[r²SCAN+rVV10] La4P2Se in R-3m: volume = 30.4 Å^3/atom